First-principles data

Calculations on Ba$_3$Al$_3$As$_5$ (space group R$\bar{3}$c, No. 167) with r²SCAN+rVV10 yield a static dielectric constant for point-charge screening of 16.1.